Simulation summary

According to transition-state theory on rev-vdW-DF2//r2SCAN+rVV10, the reaction MoO2Cl2 → MoO2Cl* + Cl* at a full inhibitor layer of diethyl sulfide (bound by Et2S → C2H5S* + C2H5*; 2.6 per nm²), less one molecule per cell, on bare Mo(110) surface (1.54 nm² cell, gas at 10 Pa) (remark: not checked against measurements; an upper limit; the reference layer relaxed to a lower form; with estimated vibrations) has a lg of the reactive collision probability at the surface at 400 °C of 0.0.

At the transition-state theory with Eckart tunneling on ωB97M-V//ωB97X-D3(BJ) level, the gas-phase reaction Hf(CH3O)(MeCp)2(CH3) + cyclo[NHSiH2NHSiH2] → Hf(NHSiH2NHSiH2CH3)(CH3O)(MeCp)2 (second reactant: a molecular model of a silazane ring of two Si; surface modeled: silicon nitride) (remark: not checked against measurements; a structure keeps a stray imaginary mode) shows a decadic logarithm of the fraction of reactive collisions in the infinite-pressure limit at 100 °C of -16.6, a decadic logarithm of the fraction of reactive collisions in the infinite-pressure limit at 200 °C of -14.7, a decadic logarithm of the fraction of reactive collisions in the infinite-pressure limit at 300 °C of -13.4 and a decadic logarithm of the fraction of reactive collisions in the infinite-pressure limit at 400 °C of -12.5.

At the transition-state theory with Eckart tunneling on ωB97M-V//ωB97X-D3(BJ) (ωB97X-V for some structures) level, the gas-phase addition MoOF4 + NH3 → Mo(NH2)(OH)F4 (remark: not checked against measurements; may be far slower at low pressure) shows a decadic logarithm of the fraction of reactive collisions in the infinite-pressure limit at 100 °C of -24.9, a decadic logarithm of the fraction of reactive collisions in the infinite-pressure limit at 200 °C of -20.6, a decadic logarithm of the fraction of reactive collisions in the infinite-pressure limit at 300 °C of -17.7 and a decadic logarithm of the fraction of reactive collisions in the infinite-pressure limit at 400 °C of -15.7.

At the transition-state theory on r2SCAN+rVV10 level, the reaction Mo(MeCp)(CO)2(NO) → O* + C8H7MoNO2* (Mo(MeCp)(CO)2(NO) = dicarbonyl(methylcyclopentadienyl)(nitrosyl)molybdenum) on bare W(110) surface (1.13 nm² cell, gas at 10 Pa) (remark: this method missed its lab check on sticking probabilities; an upper limit; no saddle was found) shows a lg of the reactive collision probability at the surface at 250 °C of 0.0.